Calculated properties

An F atom (in F4P; bonded to P; F-P 1.55 Å; one of 2 alike) of reacted PF5 (split into F4HOP (with OH from the slab, with no bond to the surface) and F (on Si)) on α-cristobalite SiO2(101) surface with 4.9 single silanol groups per nm² (at a coverage of 0.61/nm²) was studied in r2SCAN on r2SCAN+rVV10 geometries (remark: other products may be lower), where its Bader charge on F in the ground state equals -0.78 e, its final-state Bader charge of F, including the core-hole charge equals 0.02 e, its Bader electron gain ΔN of the adsorbate in response to core ionization (overestimates the transferred charge) equals 0.13 and its range of initial-state F 1s core-level shifts among like atoms (max − min) equals 0.05 eV. A complex of a substitutional Sn impurity at the Hf site and F at an interstitial site in baddeleyite-type HfO2 (charge -1, atom: F with 3 Hf at 2.13 to 2.66 Å and 7 O at 2.26 to 2.71 Å, part of the defect) was studied in DFT-r2SCAN, where its ground-state Bader charge of F equals -0.79 e.